hydroxylated monoclinic HfO2(-111), with 2.3 terminal OH and 2.3 bridging OH per nm², after replacing 0.8 OH per nm² by F, 1.31 nm² cell
functional: r2SCAN+rVV10
change in the vacuum level from the unmodified surface, with potentials aligned deep in the slab: -0.04 eV

interstitial O impurity at an asymmetric Σ27 grain boundary in fcc Cu, (1 -4 1)/(-11 -4 5), misorientation 35.4°, rank 65 among 91 sites, lowest MLIP energy first, solute density 1.23 nm⁻²
functional: LAK + Landauer transport
remark: the same calculation in r2SCAN missed its lab check on pure metals' clean boundaries
added area-specific resistance vs. the undoped boundary: 0.145 fΩ m²
area-normalized resistance: 0.316 fΩ m²
average reflection probability R: 26.3 %
Landauer conductance per unit area: 0.8318 ×10¹⁵ S/m²